interstitial H near the interface of SiO2 on the polar faces of 4H-SiC (model 3) (3.1 Å into the amorphous SiO2 from interface 1, the Si face, (0001), of 4H-SiC against SiO2, bonded to 1 O at charge +1, bonded to 1 Si at charge -1) was studied in r2SCAN (remark: one site in one model; its depth differs with its charge; the same calculation in HSE06 missed its lab check), where its transition level above valence band of 4H-SiC (+1/-1) equals 1.48 eV.